When the reaction HfBr* + F* + HBr(g) → HfBr2* + HF(g) at a top Hf atom (originally bonded to 6 F) on (100) surface of HfF$_{4}$ (simulation cell with a 1.52 nm² cross-section parallel to the surface) is calculated with rev-vdW-DF2//r2SCAN+rVV10 (remark: not checked against measurements; a state may be metastable), the energy of reaction for ligand uptake is 0.47 eV.
We ran HSE06-D3(BJ)//r2SCAN+rVV10 on the reaction AlI2* + F* + SiI4(g) → AlI3* + SiFI3(g) at a top Al atom (originally bonded to 5 F) on amorphous AlF$_{3}$ (a-AlF$_{3}$) (simulation cell with a 1.39 nm² cross-section parallel to the surface) (remark: not checked against measurements; a state may be metastable; one site of one small amorphous model) and found that its energy of reaction for ligand uptake is 0.79 eV.
We ran r2SCAN+rVV10 on the reaction Ga(CF3COO)2* + CF3COOH(g) → Ga(CF3COO)3* + H* (on O) at a top Ga atom (originally bonded to 3 O) on bare β-Ga2O3(010) (1.37 nm² cell) (remark: not checked against measurements; a state may be metastable; crowded by its periodic images; the surface is metastable, as it has a lower form) and found that its energy of reaction for ligand uptake is -2.10 eV.
When the reaction Zn* + pyridine(g) → Zn(py)* (py = pyridine) at a top Zn atom (originally bonded to 4 Cl) on δ-ZnCl2(100) (1.82 nm² cell) is calculated with HSE06-D3(BJ)//r2SCAN+rVV10 (remark: not checked against measurements), the energy of reaction for ligand uptake is -0.86 eV.